DFT results

Crystal & Symmetry & Method & Result \\
\hline
tetragonal As1 Sc2 & P4/nmm, No. 129 & PBEsol & density of states within about 0.2 eV of the Fermi level 0.767 states/eV per atom; shear modulus (Hill average) 61.14 GPa; Young's modulus (Hill average) 150.0 GPa; elastic constant C11 155.0 GPa; elastic constant C12 55.93 GPa; elastic constant C13 47.43 GPa \\
orthorhombic In2 S1 Se2 & Imm2, No. 44 & r2SCAN & calculated smallest direct gap 1.248 eV \\
orthorhombic Au1 S1 Se1 Y1 & Cmm2, No. 35 & HSE06 & calculated band gap 1.14 eV \\
tetragonal Bi3 Mg4 Rb1 & P4/mmm, No. 123 & HSE03 & calculated band gap 0.89 eV \\